Computed values

formula, symmetry, case, theory, remark, result
α-Al2O3, R-3c, "As on Al's site, net spin 1 μB at charge -1 and 0 μB at charge -2", HISS, this method missed its lab check, (1-/2-) thermodynamic transition level above the valence band edge 7.01 eV; (1-/2-) thermodynamic transition level below the conduction band edge 2.44 eV
the reaction CH3CH2OH* → CH2CH2OH* + H* on Ru(0001) precovered with 1.9 (Cp) per nm², -, 1.59 nm² cell, harmonic transition-state theory on RPBE//rev-vdW-DF2, any barrier to entering the layer is left out, "log10 of the reactive sticking coefficient at 300 °C, neglecting site blocking by the layer -15.6"